Simulation summary

[DFT (r2SCAN)] amorphous InGaZnO4 cooled from the melt at 270 K/ps, H atom (neighbours Ga at 1.56 Å (which has 3 O); nearest O at 2.76 and 2.79 Å) at an O vacancy holding one H (charge 0; as H on metal; the missing O was bonded to 1 In, 1 Ga and 2 Zn; nearest metals Ga at 1.9 Å, Zn at 2.4 Å, Zn at 2.5 Å, In at 2.9 Å and Ga at 3.4 Å) (remark: a learned potential made the glass; this form is never the stable one in HSE06): net s spin on the atom (in its PAW sphere) = 0.001 electrons
[CCSD(T)//ωB97X-D3(BJ)] gas-phase dissociative electron attachment e⁻ + BMe2(PH3) → BMe(PH3) + CH3⁻ (remark: not checked against measurements; a ground state's spin is unsure): thermochemical threshold energy at 0 K = 3.86 eV
[r2SCAN+rVV10 on rescaled r2SCAN geometries] TaN [P-6m2], F trapped at a vacancy of N (remark: not checked against measurements): log10 of the vacancies per host atom needed to trap half of the F (100 °C) = -46.7, log10 of the vacancies per host atom needed to trap half of the F (400 °C) = -26.3, log10 of the vacancies per host atom needed to trap half of the F (800 °C) = -16.9
[DFT (r2SCAN)] amorphous indium gallium zinc oxide with an atomic ratio of In:Ga:Zn = 1:2:1, Ga atom (bonded to 5 O; 2.79 Å from the defect) at an O vacancy holding one H (charge -1; as H on metal; the missing O was bonded to 1 Ga and 3 Zn; nearest metals Zn at 1.7 Å, Zn at 1.8 Å, Zn at 2.3 Å, Ga at 2.8 Å and In at 3.5 Å) (remark: such values missed their lab check; a learned potential made the glass; metals trap two of the electrons, and in HSE06 such forms are almost never as stable as charge +1): quadrupole coupling C_Q of ⁷¹Ga = -24.8 MHz, field-gradient asymmetry η = 0.69
[ωB97X-D3(BJ)] the gas-phase oxidative addition RhCl3 + H2 → RhH2Cl3 (remark: a ground state's spin is unsure): Hirshfeld charge on the Rh in the first reactant = 0.47 e
[HSE06 on r2SCAN geometries] amorphous indium gallium zinc oxide with an atomic ratio of In:Ga:Zn = 5:1:6, Zn atom (bonded to 4 O at 1.92 to 2.00 Å), defect-free, quenched sample 3 (remark: such values missed their lab check; a learned potential made the glass): quadrupole coupling C_Q of ⁶⁷Zn = 11.1 MHz
[ωB97M-V//ωB97X-D3(BJ)] the gas-phase dissociative electron attachment e⁻ + SnH3(NHMe) → SnH2(NHMe) + H⁻ (remark: not checked against measurements): thermochemical threshold energy at 0 K = 2.28 eV
[r2SCAN + a Boltzmann size-effect model] L12 NbZn3, (110) top surface, current in that plane and perpendicular to [001], single crystal with fully diffuse surfaces (remark: not checked against measurements; its bulk resistivity comes from a calculation that missed its lab check): square-wire resistivity at 295 K (5 nm wide) = 33.5 μΩ cm, square-wire resistivity at 295 K (10 nm wide) = 23.4 μΩ cm, square-wire resistivity at 295 K (20 nm wide) = 17.7 μΩ cm
[r2SCAN-D4//ωB97X-D3(BJ)] product complex of the gas-phase silylation Co(acac)2 + SiH4 → Co(SiH3)(acac) + Hacac, quartet; Hacac: acetylacetone (enol), acac: acetylacetonate (remark: not checked against measurements): enthalpy at 298 K relative to the separated reactants = 81.1 kJ/mol
[r2SCAN+rVV10//rev-vdW-DF2] SiICH2CHCH2_ads → SiCH2CHCH2_ads + I_ads on silicon-terminated NiSi2(111) (remark: not checked against measurements): reaction energy (each species adsorbed separately) = -0.05 eV
[ωB97M-V//r2SCAN+rVV10] NH3/Ge(100)-(2×1)-Cl (one Cl bonded to each dimer atom), coverage 0.78 per nm², intact (remark: not checked against measurements): adsorption energy (negative if bound) = -0.44 eV
[r2SCAN+rVV10] clean Ru(0001), reaction Ru(PhEt)(Et-chd) → Ru(PhEt)* + Et-chd* (Ru(PhEt)(Et-chd) = (1-ethyl-1,4-cyclohexadiene)(ethylbenzene)ruthenium) at a full inhibitor layer of bis(dimethylamino)dimethylsilane (bound by SiMe2(NMe2)2 → SiC6H17N2* + ½ H2; 1.9 per nm²), less one molecule per cell,, 1.57 nm² cell: reacting Ru-C distance at the transition state (shortest of 5) = 2.24 Å, reacting Ru-C distance at the transition state (longest of 5) = 3.22 Å, reacting Ru-Ru distance at the transition state = 2.79 Å
[PBEsol on r2SCAN geometries] TiSi2 [Fddd], Rh incorporated on the Si sublattice (remark: not checked against measurements): solution energy (against bulk Rh and bulk Si) = 1.14 eV
[PBEsol ΔSCF on r2SCAN+rVV10 geometries] Ir(111)-(2×2)-O (θ = 1/4, fcc sites), surface Ir atom (bonded to 9 Ir, and to 2 Si of the adsorbate; 1.3 Å below the adsorbate-free surface's top heavy atom) beside reacted Si2H6 (split into HOSi (with O from the slab, on Ir), 4 × H (on Ir) and SiH (on Ir and O)), coverage 0.98 per nm² (remark: its lab check passed, but had no case like this; other products may be lower): core-level Ir 4f7/2 binding energy (from the Fermi level, calibrated to one measured line) = 60.39 eV, core-level Ir 4f7/2 binding-energy shift (relative to the substrate's own line) = -0.42 eV
[optB88-vdW//r2SCAN+rVV10] amorphous Si3N4 with 4.3×10¹⁴ cm⁻² NH2 and 4.3×10¹⁴ cm⁻² NH, reaction Mo(CO)6 → MoC6O6(NH2)* (in which the surface's Si-N bond parts, with what it took from the surface in brackets) at a full inhibitor layer of butanoic acid (bound by nPrCOOH + NH2* → C4H7O2* + NH3; 4.3 per nm²), less one molecule per cell,, 1.16 nm² cell (remark: not checked against measurements; its edge-sharing tetrahedra may be unusually reactive; one patch of a glass that a learned potential made; the slab has a lower form): transition-state energy (relative to the separated reactants) = 1.05 eV, activation barrier (from the adsorbed state) = 1.87 eV, shift of the transition-state energy by the inhibitor (inhibited less uninhibited surface, each at its best site) = 0.15 eV, reaction energy (from the separated reactants to the adsorbed products) = -0.43 eV
[CCSD(T)//ωB97X-D3(BJ)] dissociation of an isolated GeH2F molecule into GeH2 and F⁻ upon capture of a free electron (remark: not checked against measurements): thermochemical threshold energy at 0 K = 0.85 eV